Simulation summary

1. Cs2HfS3 (Cmcm): r2SCAN+rVV10 formation energy -1.78 eV/atom
2. NH4Mg(HSO4)(SO4)·2H2O (P-1): r2SCAN+rVV10 shifted to the HSE06 gap onset of direct absorption at 1 per μm 8.69 eV, theoretical onset above band gap 1.23 eV, onset of direct absorption at 10 per μm 9.63 eV, direct absorption at 589 nm 0.00 per μm, efficiency of an ideal solar cell 0.5 μm thick by direct absorption 0.0 %
3. TiTaCrCo (F-43m): r2SCAN states at the Fermi level 0.37 per eV per atom
4. Au2SeBr3 (P-1): r2SCAN+rVV10 bulk over shear modulus 2.23, longitudinal sound speed 2.16 km/s, transverse sound speed 1.14 km/s, mean sound speed 1.28 km/s, Debye temperature 125 K, minimum lattice thermal conductivity 0.27 W/(m K)
5. YCrTaO6 (P-31c): r2SCAN+U hole mass (in the ab plane) 9.3 m_e, hole mass (along c) 8.9 m_e
6. LiCoScF6 (P-31c): r2SCAN+U formation energy -3.33 eV/atom
7. TiTaN (Pnma): r2SCAN quadrupole coupling size (Ta) 929 MHz, highest NQR line (Ta) 197 MHz, field gradient Vzz (N) 1.08 ×10²¹ V/m², field gradient's asymmetry (N) 0.99, quadrupole coupling size (N) 0.533 MHz, highest NQR line (N) 0.532 MHz
8. MgGeSe3 (P2_1/m): r2SCAN+rVV10 nearest neighbours (Ge–Se) 2.29 Å, nearest neighbours (Mg–Se) 2.63 Å
9. HfIr4Zn2Ga (P4/mmm): r2SCAN nearest neighbours (Ir–Ga) 2.61 Å, nearest neighbours (Ir–Zn) 2.61 Å, nearest neighbours (Hf–Ir) 2.71 Å
10. K3Y3RhO8 (R-3m): r2SCAN volume 16.1 Å³/atom
11. Sc4W2Sn3C3 (C2/c): r2SCAN mean Bader basin volume (Sc) 10.4 Å³, mean Bader basin volume (W) 16.6 Å³, mean Bader basin volume (Sn) 27.0 Å³, mean Bader basin volume (C) 13.7 Å³
12. BaYAuSe3 (Cmcm): r2SCAN+rVV10 elastic constant (C44) 14.7 GPa, elastic constant (C55) 24.9 GPa, elastic constant (C66) 35.7 GPa